Calculated properties

gas-phase dissociative electron attachment e⁻ + CoCp(CO)(NCMe) → Co(CO)(NCMe)⁻ (rearranged) + Cp, NCMe: acetonitrile | r2SCAN-D4//ωB97X-D3(BJ) (remark: not checked against measurements; the double hybrid and the other functionals disagree; a ground state's spin is unsure) | thermochemical onset at 0 K 2.05 eV
otherwise H-covered Si(001)-2×1, reaction GeCl3* + H* → GeCl2* + HCl(g) (elimination from an adsorbed fragment; the group's Cl leaves with the other site's H) at the two atoms of one dimer (Si-GeCl3 and Si-H), 2.36 nm² cell | HSE06-D3(BJ)//r2SCAN+rVV10 (remark: its k-points omit Γ, so the gap may be too wide) | calculated energy gap of the unreacted thin slab including surface states 2.39 eV | E_HOMO − E_vac of the slab before the reaction step -5.94 eV | vacuum-referenced LUMO level of the slab prior to the reaction -3.55 eV
Nb_2 cluster on the hydroxylated (1̄11) surface of monoclinic HfO₂ with 2.3 nm⁻² terminal OH and 2.3 nm⁻² bridging OH, before reaction with the surface | DFT-PBEsol (remark: the same calculation in r2SCAN+rVV10 missed its lab check; rests on an intact structure that is metastable against reacting with the surface; the heaped form may be barely stable, or a saddle) | total energy difference, heaped or upright configuration minus flat-lying configuration 2.02 eV
interstitial C near the SiO₂ interfaces with the +c and −c polar faces of 4H-SiC (interface model 3), a-SiO₂/4H-SiC(0001̄) C-face, interface 2, 5.0 Å into the a-SiO₂, q = +2: 1 O + 1 Si neighbours, q = -2: 1 O + 2 Si neighbours | DFT-r2SCAN (remark: one site in one model; includes a wider rearrangement of the stack; the same calculation in HSE06 missed its lab check) | effective correlation energy U (negative for negative-U behavior), charge state 0 3.36 eV
α-Al2O3 [R-3c], Mg on Al's site next to N on O's site, charge +3, spin 1/2, about C1 symmetry, nucleus: Al with 5 O at 1.73 to 1.92 Å, 2.34 Å from the atom with the most spin | DFT-HSE06 | ²⁷Al nuclear quadrupole coupling constant (NQCC) -5.42 MHz | asymmetry parameter η 0.89 | Voronoi spin population of the atom 0.009 electrons | p contribution to the site's PAW-sphere spin magnetisation 0.001 electrons | Nd↑ − Nd↓ in the atom's PAW sphere 0.004 electrons
hydroxylated bixbyite Y₂O₃(111) substrate with 3.1 × 10¹⁴ bridging OH groups/cm², C atom (in C2H5Zn; bonded to 2 H, C and Zn) of the adsorbed product of the step O-H* + ZnEt2 → O-ZnEt* + C2H6, coverage = 0.52/nm2 | HSE06 ΔSCF on r2SCAN+rVV10 geometries (remark: its lab check passed, but had no case like this; the product may have lower forms) | C 1s BE (vs. E_vac of the adsorbate-free surface, one-point calibration to experiment) 288.04 eV
Ag at the Σ7 (321)[-111] symmetric tilt grain boundary in bcc Mo, substituting for Mo, 5.38 solute atoms per nm² | PBEsol + Landauer transport (remark: the same calculation in r2SCAN missed its lab check on pure metals' clean boundaries; the solute changed the boundary's structure; may not be converged) | segregation-induced change in GB specific resistance 0.231 fΩ m² | AR 0.970 fΩ m² | average electron reflection coefficient 54.4 % | ballistic Landauer conductance per unit area 0.5611 ×10¹⁵ S/m²
second intermediate in the aqueous cleavage of the Si-Si bond of SiH(OH)-SiH2 in the ring SiH(OH)(SiH2)5 (a cluster model of amorphous silicon) by HF, 3 further explicit waters, etchant at 1 mol/L, associative path; at this point: with the bond broken and a new group on the center | ωB97M-V/SMD//B3LYP-D4 | central Si atomic charge (IAO) 1.28 e | IAO atomic charge on the departing Si atom -0.28 e | Wiberg bond index of the newly formed Si–F bond 0.60
α-cristobalite SiO₂(101) surface with 4.9 single silanol groups per nm², band of the bend of OH bonded to Si (the highest in wavenumber of 6 such; one mode per cell) at the reacting site before the step Si-O-H* + HfCl4 → Si-O-HfCl3* + HCl (earlier: SiCl4 binds at O-H and loses Cl as HCl, then H2O replaces the grafted group's Cl with OH, releasing HCl (three times)), supercell cross-section 1.6 nm² | r2SCAN+rVV10 (remark: such values missed their lab check in r2SCAN+rVV10) | ω_harm 1236 1/cm
4H-SiC, As_Si-Be_Si pair, ground-state configuration in each charge state | DD-r2SCAN (remark: not checked against measurements) | lowest principal value of the elastic dipole tensor for q = -1, EF = E_VBM (positive = expansive) 0.0 eV | elastic dipole tensor, middle principal component, q = -1, EF at VBM, positive if the defect expands the lattice 0.1 eV | largest principal value of the elastic dipole tensor in charge state -1 with the Fermi level at the VBM (positive for lattice expansion) 4.2 eV
InN, Pd_In, using elemental reference phases for the atomic chemical potentials | rev-vdW-DF2 with HSE06 band edges (remark: an unsure finite-size correction; a lower state may be missing; not checked against measurements) | ΔHf (EF = E_VBM + Eg/2) 3.00 eV | favored charge state for the Fermi level at the gap center 2 e
gaseous InMe(OH), name: hydroxo(methyl)indium | binary-encounter-Bethe (BEB) theory on G0W0 levels//ωB97X-D3(BJ) (remark: not checked against measurements) | ionization rate constant Kiz for Maxwellian electrons at Te = 2 eV 4.6e-16 m³/s | ionization rate constant Kiz for Maxwellian electrons at Te = 3 eV 2.9e-15 m³/s | ionization rate constant Kiz for Maxwellian electrons at Te = 5 eV 1.6e-14 m³/s | ionization rate constant Kiz for Maxwellian electrons at Te = 10 eV 7.3e-14 m³/s
Ni₂Si [Pnma], ruthenium diffusion via vacancies, substitutional on the Ni site, paired with a Ni vacancy, b < a < c setting | DFT-r2SCAN (remark: not checked against measurements; activation energies built on it missed their lab check) | migration energy along [010] 1.48 eV | upper-bound migration barrier for diffusion in the (100) plane 2.34 eV | Em (3D), upper bound 2.67 eV | maximum saddle-point energy of the dopant-moving jumps, with the lowest dopant–vacancy pair as zero 1.48 eV
Ge [Fd3̄m], brittle cleavage along a (111) sheet of Sn solutes occupying Ge lattice sites, 1 Sn per 4 primitive in-plane unit cells (planar density 1.79 × 10¹⁴ cm⁻²), electrically neutral cell, cleaved between layers initially 2.46 Å apart, Sn on the relaxed fracture surface | DFT-r2SCAN | work function φ (of the face with Sn) 4.71 eV
fluorinated TiO₂ anatase (001) carrying 4.7 atop F per square nanometre, after each of 2.3 O per square nanometre was replaced by 2 F, removal of one surface atom as TiF4(g), 1.28 nm^2 surface supercell | rev-vdW-DF2//r2SCAN+rVV10 (remark: not checked against measurements; a rebuilt layer, which a real surface needn't reach; an upper bound) | E_removal (easiest site found, any ligands from the surface) 4.11 eV
IrSi [Pnma], MnP-type structure, axes b < a < c, in shear on (001) along [010], other stresses relaxed | DFT-PBEsol (remark: not checked against measurements) | γ_eng at τ_peak 12.1 %